Calculations on CH3OH(ads) → CH3O(ads) + H(ads) on Ir(111) at a PF3 precoverage of 2.9 nm⁻² (slab cell with a surface area of 1.03 nm²) with RPBE//rev-vdW-DF2 (remark: any barrier to entering the layer is left out) yield an ETS − E(gas-phase reactant) of 1.06 eV. With r2SCAN+rVV10, we obtain for Sb on a Si site at the Si-terminated CoSi2(111)/bilayer graphene coincidence interface (interfacial area of 1.10 nm² per solute, 3:7 surface-cell matching, rotated 10.9°, strains of 0.1% and 0.1% applied to the graphene) (remark: not checked against measurements; an idealized interface, with no sites tried inside the graphene) a free-surface segregation energy from a substitutional site in bulk CoSi2 (negative if bound), solute on the CoSi2 fracture surface of -2.30 eV. With r2SCAN ΔSCF on r2SCAN+rVV10 geometries, we obtain for a Cl atom (in Cl4W; bonded to W, and to Mo of the surface) of reacted WCl5 (split into Cl4W (on Mo and O) and Cl (on Mo)) on p(2×1)-O/Mo(110) (0.5 ML, threefold hollow) (surface coverage 0.89 nm⁻²) (remark: not checked against measurements; other products may be lower) a Cl 2p3/2 BE shift (after adding the work function of the surface without adsorbates, reference: Cl attached to H in HCl vapor) of -3.47 eV, a Cl 2p3/2 BE shift, initial-state part (adsorbate-free surface WF added, reference: Cl bonded to H in gas-phase HCl) of 0.74 eV and a Cl 2p3/2 BE shift due to final-state effects, referenced to Cl bound to H in HCl vapor (WF of the adsorbate-free surface added to the BE) of -4.21 eV. Calculations on a Zn atom (bonded to 4 O; 2.40 Å from the defect) at interstitial H (charge +1; as a hydroxyl; nearest metals Zn at 2.3 Å, Zn at 2.4 Å, Zn at 2.5 Å, Ga at 2.6 Å and In at 2.9 Å) in amorphous InGaZnO4 (cooled at 3 K/ps) with LAK on r2SCAN geometries (remark: such values missed their lab check; a learned potential made the glass; includes a lasting rearrangement of the glass) yield a zinc-67 quadrupolar coupling C_Q of 17.0 MHz. With r2SCAN+rVV10, we obtain for the etch step Br2(g) → Br (on a further Si) + Br (on a further Si), with the surface's Si-Si parted, and Si-H formed (the first reaction of Br2 near the Si-Si back bond of (*Si)SiBr3; once the site has reacted with 2 HBr) on Si(100)-(2×1), with one H on each dimer atom (1.18 nm² cell) (remark: not checked against measurements) an adsorption energy E_ads before reaction (negative = exothermic) of -0.37 eV and a reaction energy ΔEr (product relative to isolated reactants) of -0.75 eV. With r2SCAN, we obtain for a Zn atom (bonded to 4 O; 3.44 Å from the defect) at interstitial H (charge +1; as a hydroxyl; nearest metals Ga at 2.5 Å, In at 2.5 Å, Ga at 2.8 Å, Zn at 2.9 Å and In at 2.9 Å) in amorphous In-Ga-Zn-O (In:Ga:Zn = 2:1:3) (remark: such values missed their lab check; a learned potential made the glass) a zinc-67 quadrupolar coupling C_Q of 23.8 MHz and a ηQ of 0.35. Calculations on Hf0.75Zr0.25O2 (polar orthorhombic Pca2₁) doped with Al on 6.25% of the cation sublattice and charge-balanced by vacancies on 1.56% of O sites (σ = 0, single SQS configuration, Hf23Zr7Al2O63) with r2SCAN+rVV10 yield an average effective coordination number of Al of 5.0, an average length of bonds to Al of 1.900 Å, an average effective coordination number of Hf of 6.6, an average length of bonds to Hf of 2.124 Å, an average effective coordination number of Zr of 6.6 and an average length of bonds to Zr of 2.133 Å. Calculations on the recoil ejection of SiHO2 from the surface of Si0.5Ge0.5(100)-2×1:H (one per dimer atom) + O (6.5 per nm²) (kick along the outward normal to the group SiHO2 as a whole with ligands that it shared with its neighbours, which has 1 Si-O, 1 O-Ge and 1 O-Si bonds to the surface and whose Si lies 1.21 Å below the highest atom, 1.22 nm² cell at 0 K, one trajectory after a recoil of 16.16 eV) with r2SCAN molecular dynamics yield a maximum atomic displacement in the slab as the SiHO2 clears the surface of 2.46 Å. With r2SCAN, we obtain for brittle cleavage on a (001) plane containing an interstitial hydrogen layer in MoSi2 in I4/mmm (C11b, H areal density 2.44 atoms/nm², i.e. 1 per 4 primitive cells of the cleavage plane, no net charge, cleavage between layers separated by 1.33 Å, symmetric Si termination) (remark: not checked against measurements) a change in relaxed work of separation per H atom (bulk-to-surface segregation energy, negative if embrittling) of -1.89 eV, a relaxed (W_sep − W_sep,pure)/W_sep,pure of -15.0 % and a Griffith work of fracture after relaxation (both fracture surfaces together) of 4.19 J/m². Calculations on Cl:CdS in the wurtzite (P6₃mc) phase at [Cl] = 1.2×10²¹ cm⁻³ (6.25% of the S sites) (periodic doping, neutral charge state, lattice vectors held at pristine r2SCAN+rVV10 values, SOC off) with TASK on r2SCAN geometries (remark: not checked against measurements) yield a number of conduction electrons per impurity atom of 1. Calculations on cation-deficient rocksalt Zn0.67Mg0.33O with 2.08% Ce and 2.08% compensating vacancies on the cation sublattice (σ = 0, single SQS configuration, Zn30Mg16CeO48) with LDA (remark: not checked against measurements) yield a cell length a of 4.215 Å. Calculations on a surface Si atom (bonded to 2 Si and 4 Ti, and to Ti of the adsorbate; 0.1 Å below the adsorbate-free surface's top heavy atom) beside reacted Ti(NEtMe)4 (split into C9H24N3Ti (on Si and Ti) and C3H8N (on Ti)) on bare C54-TiSi2(001) (coverage 0.64 per nm²) with r2SCAN ΔSCF on r2SCAN+rVV10 geometries (remark: its lab check passed, but had no case like this; the thin slab distorts; the surface is metastable, as it has a lower form; other products may be lower) yield a Si 2p3/2 core-level binding energy relative to EF (calibrated against one experimental peak) of 98.93 eV, a Si 2p3/2 BE shift from the substrate signal of -0.04 eV, an initial-state term of ΔEB(Si 2p3/2) relative to the substrate line of 0.04 eV and a screening component of the substrate-referenced silicon 2p3/2 binding-energy shift of -0.08 eV.